crystal  symmetry  case  functional  remark  result
CsClF (110) surface  I4/mmm  6.0 Å film  DFT (PBEsol)  -  surface energy 0.09 J/m²
Y2ScTe2  P4/mbm  Hf substituting for Y, 1 in 12  HSE06 hybrid DFT  -  density of states within about 0.4 eV of the Fermi level 0.656 states/eV per atom
WPtCu intermetallic  P4/nmm  neutral H interstitial, 54-atom cell  r2SCAN meta-GGA  -  density of states within about 0.4 eV of the Fermi level 0.357 states/eV per atom
zirconium cobalt sulfide Zr<sub>2</sub>CoS<sub>4</sub>  Cm  (010) face, 7.2 Å film  DFT (PBEsol)  -  net moment 0.14 μB per atom
LaSn intermetallic  Cmcm  -  SevenNet-l3i5 (machine-learned potential)  -  volume 32.5 Å³ per atom
ScAlO3 perovskite  Pnma  Br substituting for O (site 1 of 2), 1 in 24  r2SCAN+D3(BJ)-ATM  -  net spin moment of the cell 1 μB
Sr2Rh4ZnSn3  P-4m2  neutral Sn vacancy (4-fold site), 30-atom cell  HSE06 hybrid DFT  -  density of states within about 0.4 eV of the Fermi level 0.342 states/eV per atom
HfMo<sub>2</sub>Ga<sub>2</sub> intermetallic  P4/mbm  -  DFT (PBEsol)  without LO-TO splitting  top optical phonon 311 cm⁻¹